orthorhombic NiTaB (Pnma)
functional: DFT (r2SCAN)
smallest cell that fits GaN(0001) within 2%: 114 Å²
strain at the best simple match to GaN(0001): 5.4 %